formula & space group & case & functional & bond length N-Sn (at the defect) [Å] & net spin moment [μB] \\
\hline
bixbyite indium oxide & Ia-3 & substitutional N impurity at the O site complexed with a substitutional Sn impurity at the In site, q = +1, point group C1 & DFT-r2SCAN & 2.120 & 1 \\